Simulation summary

The etch step (*O)3Si(OH) + HF(g) + HF(g) → (*O)2SiF(OH) + *OH + HF(g) (HF breaking the Si-O back bond, with a second HF as the proton's relay) on a-SiO2 (1.4 free OH nm⁻²) (at the Si that starts bonded to O at 1.62, O at 1.64, O at 1.64 and O at 1.66 Å, whose 1.66 Å bond breaks, 1.45 nm² cell) was studied in HSE06-D3(BJ)//r2SCAN+rVV10 with a ωB97M-V cluster correction (remark: r2SCAN+rVV10 missed its lab check on barriers; a higher saddle may lie on the way; one patch of a glass that a learned potential made; one site of one small amorphous model; other bonds change too; the surface is metastable, as it has a lower form), where its forward barrier from the adsorbed state equals 1.50 eV, its TS energy relative to isolated reactants equals 0.31 eV and its transition-state energy relative to the adsorbed products equals 3.03 eV.
Within HSE06-D3(BJ)//r2SCAN+rVV10, the reaction GeH3SiH3(g) → GeH3* + SiH3* (dissociative adsorption) at two neighbouring rebonded atoms at a step's foot (bare Si and bare Si) on otherwise H-saturated Si(001)(2×1) containing rebonded SB steps (4.73 nm² cell) (remark: r2SCAN+rVV10 missed its lab check on barriers) is found to have an Ea (relative to the adsorbed state) of 0.18 eV, an ETS relative to separated reactants of -0.47 eV and an overall kinetic barrier (largest cumulative energy climb between any state and a later one) of 0.18 eV.